Simulation summary

At the HSE06 on r²SCAN geometries level, a Zn atom (bonded to 5 O at 1.95 to 2.46 Å) in amorphous multicomponent oxide with In, Ga and Zn cations in a mole ratio of 2:1:2 (quenched sample no. 7, free of defects) (remark: such values missed their lab check; a learned potential made the glass) shows a ⁶⁷Zn NMR quadrupolar coupling parameter C_Q of 22.5 MHz.

According to LAK on r²SCAN geometries, a Zn atom (bonded to 4 O; 2.56 Å from the defect) at an O vacancy holding two H (charge +2; as one H on metal and a hydroxyl; the missing O was bonded to 4 Zn; nearest metals Zn at 1.9 Å, Zn at 1.9 Å, Zn at 2.1 Å, Zn at 3.2 Å and Zn at 3.4 Å) in amorphous InZnO_x (In/Zn = 1/3) (remark: such values missed their lab check; a learned potential made the glass) has a ⁶⁷Zn NMR quadrupolar coupling parameter C_Q of 13.8 MHz.

According to LAK on r²SCAN geometries, a Zn atom (bonded to 4 O; 2.47 Å from the defect) at interstitial H (charge -1; as a hydroxyl; nearest metals Ga at 2.4 Å, Zn at 2.5 Å, Zn at 2.5 Å, Ga at 2.8 Å and Ga at 3.0 Å) in amorphous GaZnO_x (Ga/Zn = 1/1) (remark: such values missed their lab check; a learned potential made the glass; metals trap two of the electrons) has a ⁶⁷Zn NMR quadrupolar coupling parameter C_Q of -20.9 MHz.

According to LAK on r²SCAN geometries, a Zn atom (bonded to 4 O; 2.57 Å from the defect) at interstitial H (charge +1; as a hydroxyl; nearest metals Ga at 2.5 Å, Zn at 2.5 Å, Zn at 2.6 Å, In at 2.8 Å and Ga at 3.0 Å) in amorphous multicomponent oxide with In, Ga and Zn cations in a mole ratio of 1:2:1 (remark: such values missed their lab check; a learned potential made the glass) has a ⁶⁷Zn NMR quadrupolar coupling parameter C_Q of -24.3 MHz.

According to r2SCAN, a Zn atom (bonded to 4 O; 3.41 Å from the defect) at an O vacancy holding one H (charge +1; as H on metal; the missing O was bonded to 4 In; nearest metals In at 2.0 Å, In at 2.4 Å, In at 2.4 Å, In at 2.9 Å and In at 3.4 Å) in amorphous In-Zn oxide (In:Zn = 5:1) (remark: such values missed their lab check; a learned potential made the glass) has a ⁶⁷Zn NMR quadrupolar coupling parameter C_Q of 15.1 MHz and a η (EFG) of 0.30.

At the LAK on r²SCAN geometries level, a Zn atom (bonded to 4 O; 3.10 Å from the defect) at an O vacancy (charge 0; the missing O was bonded to 2 Ga and 1 Zn; nearest metals Ga at 1.3 Å, Ga at 1.5 Å, Zn at 2.6 Å, Zn at 3.1 Å and Zn at 3.1 Å) in amorphous GaZnO_x (Ga/Zn = 1/5) (remark: such values missed their lab check; a learned potential made the glass) shows a ⁶⁷Zn NMR quadrupolar coupling parameter C_Q of 11.6 MHz.

At the HSE06 on r²SCAN geometries level, a Zn atom (bonded to 5 O; 2.42 Å from the defect) at an O vacancy (charge +2; the missing O was bonded to 1 In, 1 Ga and 2 Zn; nearest metals Zn at 2.2 Å, Zn at 2.4 Å, Ga at 2.5 Å, In at 2.6 Å and Ga at 3.5 Å) in a-InGaZnO₄ (remark: such values missed their lab check; a learned potential made the glass; the sign means little, as η is near 1) shows a ⁶⁷Zn NMR quadrupolar coupling parameter C_Q of 12.3 MHz.

At the HSE06 on r²SCAN geometries level, a Zn atom (bonded to 3 O and 1 H; to 5 O without the defect; 1.71 Å from the defect) at an O vacancy holding two H (charge +2; as one H on metal and a hydroxyl; the missing O was bonded to 1 In, 1 Ga and 2 Zn; nearest metals Zn at 1.9 Å, Zn at 2.0 Å, Ga at 2.2 Å, In at 2.4 Å and Ga at 3.5 Å) in amorphous multicomponent oxide with In, Ga and Zn cations in a mole ratio of 1:4:1 (remark: such values missed their lab check; a learned potential made the glass; the structure isn't a minimum in HSE06) shows a ⁶⁷Zn NMR quadrupolar coupling parameter C_Q of -25.2 MHz.